Simulation summary

[HSE06-D3(BJ)//r²SCAN+rVV10] Si(111):H (1 H per top Si), etch step (*Si)SiI3 + HCl(g) → *SiH + SiI3Cl(g) (HCl breaking the last Si-Si back bond), 1.15 nm² surface cell (remark: r2SCAN+rVV10 missed its lab check on barriers; a lower path may exist): Ea (from the adsorbed state) = 2.50 eV, relative TS energy (separated reactants = 0) = 2.23 eV, transition-state energy relative to the adsorbed products = 2.77 eV, effective activation energy Ea,eff (largest rise from any state to any subsequent state, desorption included) = 2.50 eV
[rev-vdW-DF2 on r²SCAN+rVV10 geometries] amorphous SiBCN network in which 8% of the atoms are hydrogen (simulation cell Si28B24N54C8H10), reaction Si-N + H2O → Si-OH + H-N of one molecule with one Si-N bond, at one 1.71 Å bond taken as typical, where the attacked silicon bonds to 3 N and 1 C and the departing nitrogen to 1 H and 2 Si, making angles of 114° and 128° with the bond (remark: barely checked against measurements; the glass is a bond-switching model; this glass's gap and easiest reactions may be those of defects; probably about 0.2 eV too low, to judge by coupled cluster on molecules; the attacked bond doesn't fully break): ETS (vs. free gas + empty glass) = 1.46 eV, E_act with respect to the molecule's most favorable state next to the bond = 2.10 eV
[ωB97M-V//ωB97X-D3(BJ)] gas-phase reaction PtCl2(CO)2 + HI → PtClI(CO)2 + HCl (remark: this method missed its lab check on activation energies): 298 K activation enthalpy for the singlet channel measured from the separated-reactant asymptote = 57.2 kJ mol⁻¹
[PBEsol on r²SCAN+rVV10 geometries] self-supporting (101)-cut sheet of tetragonal anatase (I41/amd) TiO2 made up of 4 layers of cations, 2×1 in-plane cell, uptake of 4 H2O per face per 39 Å² (remark: not checked against measurements; these methods wrongly put other TiO2 phases below rutile): energy relative to bulk rutile (P42/mnm) and isolated H2O at 0 K = -307.2 meV per cation, ΔE_bulk of the parent crystal vs. rutile (P42/mnm) = -63.4 meV per cation
[hybrid DFT (HSE06)] monoclinic HfO2 (space group P21/c), lanthanum–vacancy defect pair (La(Hf)–v(O)), charge 0, spin 1/2, on the O site with 3 Hf at a mean 2.08 Å, about C1 symmetry, nucleus: O with 3 Hf at 2.08 to 2.13 Å and 1 La at 3.13 Å, 2.13 Å from the atom with the most spin: p contribution to the site's PAW-sphere spin magnetisation = 0.008 electrons
[HISS] O vacancy with 2 added H atoms near the amorphous Al2O3/amorphous In3GaZn2O8 interface, at a depth of 5.2 Å in amorphous Al2O3 from interface 1 (remark: one site in one model; not checked against measurements): Eb relative to 2 free H atoms (positive if bound), at fixed charge q = +1 = 3.89 eV, Eb relative to 2 free H atoms (positive if bound), at fixed charge q = 0 = 5.65 eV
[RPBE//r²SCAN+rVV10] Ru(0001) + 8.9 F nm⁻² (terrace), etch step *RuF4 + *F → RuF5(g) (the Ru is an adatom, and takes F from the terrace), 1.01 nm² surface cell (remark: not checked against measurements; the open-shell product is less sure): reaction energy including product desorption = 0.84 eV, desorption energy of the product molecule = 1.17 eV
[DFT (r2SCAN)] Cu (space group Fm-3m), Bi on Cu's site at the top of the slip by 1/6[11-2] on (111) (remark: not checked against measurements): ΔE_seg (site adjacent to the fault plane, nearest position, negative = segregation favored) = -0.226 eV, change in fault energy per 1% of sites, estimated for a dilute random solid solution = -12.5 mJ/m²